## PrPtSi (P63/mmc)
GGA-PBE results
formation energy: -1.08 eV per atom

## NaBO2 (Cmc21)
r2SCAN+rVV10 results
formation energy: -2.41 eV per atom
observed: NaBO2 (R-3c): formation enthalpy -234 kcal/mol (polycrystal, 298 K, solution calorimetry)

## LiMnPd2O6 (C2/m)
r2SCAN+U results
formation energy: -1.19 eV per atom

## BiRuBr (P63/m)
GGA-PBE results
formation energy: -0.05 eV per atom

## Sr2Th3Pa2O13 (R-3m)
r²SCAN results
formation energy: -3.90 eV per atom

## CdF2 (P-62m)
HSE06 results
formation energy: -2.25 eV per atom
observed: CdF2 (Fm-3m): formation enthalpy -700.4 kJ/mol (298 K, fluorine bomb calorimetry)

## FeCoNiGe (F-43m)
r²SCAN results
formation energy: -0.12 eV per atom

## Fe2(TeO3)3 (P63/m)
r2SCAN+U results
formation energy: -1.33 eV per atom

## Li4CoFe3O8 (R-3m)
r2SCAN+U results
formation energy: -1.85 eV per atom

## Sr4SnI4 (C2/m)
r²SCAN results
formation energy: -1.57 eV per atom

## Co3O4 (C2/m)
r2SCAN+U+rVV10 results
formation energy: -1.06 eV per atom
observed: Co3O4 (Fd-3m): formation enthalpy -858 kJ/mol, or -1.27 eV/atom (298 K)

## SiH4 (C2/c)
r2SCAN+D3 results
formation energy: 0.00 eV per atom

## Ce3Si4 (Immm)
r²SCAN results
formation energy: -0.74 eV per atom

## wurtzite-stannite Cu2CdSiS4
r2SCAN+rVV10 results
formation energy: -0.64 eV per atom

## BiOF (P4/nmm)
GGA-PBE results
formation energy: -1.65 eV per atom

## SrCa(SO4)2 (Amm2)
r2SCAN+rVV10 results
formation energy: -2.44 eV per atom